Computed values

Task: estimate the transition-state theory on r2SCAN+rVV10 result for tetrakis(tert-butoxo)hafnium adsorbed on a full inhibitor layer of aniline (bound by aniline + OH* → C6H6N* + H2O; 4.2 per nm²) on a-HfO₂ (6.7 OH/nm²) (1.19 nm² cell, gas at 10 Pa) (remark: not checked against measurements; crowded by its periodic images; one patch of a glass that a learned potential made; with estimated vibrations).
Answer: common logarithm of the fraction of sites occupied by the intact molecule at equilibrium at 250 °C, disregarding reactions -8.0

Q: What does transition-state theory on ωB97M-V//r2SCAN+rVV10 give for tricarbonyl(trimethylenemethane)ruthenium adsorbed on a full inhibitor layer of acetylacetone (enol) (bound by Hacac + OH* → C5H7O2* + H2O; 3.6 per nm²) on amorphous Al2O3 with 7.2 OH per nm² (1.11 nm² cell, gas at 10 Pa) (remark: not checked against measurements; one patch of a glass that a learned potential made; the slab has a lower form; with estimated vibrations)?
A: The common logarithm of the fraction of sites occupied by the intact molecule at equilibrium at 250 °C, disregarding reactions is -8.2.

Task: estimate the transition-state theory on rev-vdW-DF2//r2SCAN+rVV10 result for RuO4 adsorbed on a full inhibitor layer of butanoic acid (bound by nPrCOOH → C4H7O2* + ½ H2; 6.1 per nm²), less one molecule per cell, on bare Cu(111) (1.48 nm² cell, gas at 10 Pa) (remark: not checked against measurements; it binds more strongly between the inhibitors; the adsorbed precursor is ionized, so this holds only at about one per cell; with estimated vibrations).
Answer: common logarithm of the fraction of sites occupied by the intact molecule at equilibrium at 250 °C, disregarding reactions -6.1

Q: What does transition-state theory on r2SCAN+rVV10 give for MoO2Br2 adsorbed on a full inhibitor layer of aniline (bound by aniline → C6H6N* + ½ H2; 4.5 per nm²) on clean TiN(100) (1.78 nm² cell, gas at 10 Pa) (remark: not checked against measurements; it binds more strongly between the inhibitors; its electronic state is in doubt; with estimated vibrations)?
A: The common logarithm of the fraction of sites occupied by the intact molecule at equilibrium at 400 °C, disregarding reactions is -10.7.